Task: estimate the HSE06+D3 result for alpha-CF4 [C2/c] (at 2 GPa).
Answer: longest F bond length in the first coordination shell 1.324 Å and relative volume variation -14.19 %

Task: estimate the r²SCAN result for Na2CuF4 [P21/c] (+2.4% biaxial strain in the (010) plane).
Answer: longest F bond length in the first coordination shell 1.950 Å

Q: What does HSE give for KBe2F5 [C2] (-0.5% uniaxial strain along [001])?
A: The longest F bond length in the first coordination shell is 1.574 Å and the average transverse strain is 0.043 %.

Task: estimate the r²SCAN result for orthorhombic Ag$_2$F$_5$In [#63] (+0.5% biaxial strain parallel to (010)).
Answer: longest F bond length in the first coordination shell 2.423 Å